BeGa$_{2}$O$_{4}$ (P2$_{1}$/m, no. 11) was studied in r2SCAN meta-GGA, where its net magnetization equals 0.0 μB/atom. LiSbSe$_{2}$ (C2/c, no. 15) was studied in r2SCAN meta-GGA, where its net magnetization equals 0.0 μB/atom. Within r²SCAN+rVV10, CsSnBr$_{3}$ (Imma, no. 74) is found to have a net magnetization of 0.0 μB/atom. Within DFT (PBE), NbNi$_{2}$Si$_{2}$ (I4/mmm, no. 139) is found to have a net magnetization of 0.0 μB/atom. Within r2SCAN meta-GGA, K$_{5}$V$_{3}$F$_{20}$ (P$\bar{1}$, no. 2) is found to have a net magnetization of 0.0 μB/atom. SrLaO$_{2}$I (Cmcm, no. 63) was studied in HSE06 hybrid DFT, where its net magnetization equals 0.0 μB/atom. Y$_{4}$CdTe$_{3}$ (Pm$\bar{3}$m, no. 221) was studied in r²SCAN+rVV10, where its net magnetization equals 0.0 μB/atom. Cs$_{2}$CN$_{2}$HCl (Pnma, no. 62) was studied in r2SCAN meta-GGA, where its net magnetization equals 0.0 μB/atom. Tl$_{2}$Bi$_{2}$SnO$_{6}$ (P$\bar{3}$, no. 147) was studied in r²SCAN+rVV10, where its net magnetization equals 0.0 μB/atom. NaYO$_{2}$ (R$\bar{3}$m, no. 166) was studied in r2SCAN meta-GGA, where its net magnetization equals 0.0 μB/atom. MnOsB4 (P-6m2) was studied in DFT (PBE), where its net magnetization equals 0.0 μB/atom. Within r²SCAN+D4, UO2Br2 (I4/mmm) is found to have a net magnetization of 0.0 μB/atom. Within r²SCAN+rVV10, CaPtGe$_{2}$ (Cmcm, no. 63) is found to have a net magnetization of 0.0 μB/atom. PtAlSi (Pnma) was studied in r2SCAN meta-GGA, where its net magnetization equals 0.0 μB/atom. In experiments on TbZn (Pm-3m), the saturation moment per atom is 4.18 μB (CsCl type). Within r2SCAN meta-GGA, TbZn (Pm$\bar{3}$m, no. 221) (remark: 4f moments left out) is found to have a net magnetization of 0.1 μB/atom. Bi$_{2}$SI (R$\bar{3}$m, no. 166) was studied in rev-vdW-DF2, where its net magnetization equals 0.0 μB/atom. Within r2SCAN meta-GGA, Pb$_{2}$OF$_{2}$ (P4$_{2}$/nmc, no. 137) is found to have a net magnetization of 0.0 μB/atom. BiSI (P3m1, no. 156) was studied in HSE06+D3, where its net magnetization equals 0.0 μB/atom. Cs$_{2}$Au$_{3}$Zn$_{3}$ (P3m1, no. 156) was studied in r²SCAN+rVV10, where its net magnetization equals 0.0 μB/atom. Ac$_{2}$Hf$_{3}$O$_{9}$ (Imm2, no. 44) was studied in r2SCAN meta-GGA, where its net magnetization equals 0.0 μB/atom. Within r2SCAN meta-GGA, colquiriite-type LiCaGaF$_{6}$ is found to have a net magnetization of 0.0 μB/atom. Mg$_{3}$Pd$_{4}$As$_{4}$ (P$\bar{4}$3m, no. 215) was studied in r2SCAN meta-GGA, where its net magnetization equals 0.0 μB/atom. Within r²SCAN+rVV10, In$_{3}$Se$_{3}$Br (P3m1, no. 156) is found to have a net magnetization of 0.0 μB/atom. Li$_{4}$IrH$_{3}$ (P$\bar{6}$m2, no. 187) was studied in r2SCAN meta-GGA, where its net magnetization equals 0.0 μB/atom. Within r²SCAN+rVV10, Sr$_{3}$P$_{14}$ (P2$_{1}$/c, no. 14) is found to have a net magnetization of 0.0 μB/atom. CaTa$_{2}$O$_{6}$ (P$\bar{3}$1m, no. 162) was studied in HSE06 hybrid DFT, where its net magnetization equals 0.0 μB/atom. LuAlF$_{6}$ (I4/m, no. 87) was studied in r2SCAN meta-GGA, where its net magnetization equals 0.0 μB/atom. Within r2SCAN meta-GGA, ZrTaNi6 (P-6m2) is found to have a net magnetization of 0.0 μB/atom. Within r2SCAN meta-GGA, Ti4Nb11Cu (P-43m) (remark: the magnetic order is undecided) is found to have a net magnetization of 0.1 μB/atom. RbIn4Bi3 (P4/mmm) was studied in r²SCAN+rVV10, where its net magnetization equals 0.0 μB/atom. Within r2SCAN meta-GGA, LiAl$_{7}$ (Fm$\bar{3}$m, no. 225) is found to have a net magnetization of 0.0 μB/atom. Within r²SCAN+rVV10, CsScTe2 (P63/mmc) is found to have a net magnetization of 0.0 μB/atom.